Computed values

Ca2LaAgSe4 (No. 10) by r²SCAN+rVV10 => mean electron effective mass 0.53 electron masses
C15H11Br2MnN3 (No. 15) by r²SCAN+rVV10 => mean electron effective mass 13.00 electron masses
NdSe2 (P21/c) by r²SCAN+rVV10 => mean electron effective mass 0.37 electron masses
KCu2RuBr8 (P-1) by r²SCAN+rVV10 => mean electron effective mass 2.30 electron masses